Co6Al7Ga in Pm, No. 6 by MACE-MPA-0 (machine-learned potential) → formation energy referenced to the R-3m phases of Co3Ga4 and Co3Al4 -4.164 meV/atom